r2SCAN run on PdIn on Ga2AsP(001) finished: interface energy = 0.87 J/m²
HSE06 run on film of CuInS2 (110) [I-42d] on ZnSnP2 (110) [I-42d] (remark: not checked against measurements) finished: valence offset (film less substrate) = -0.14 eV, conduction offset (film less substrate) = -0.67 eV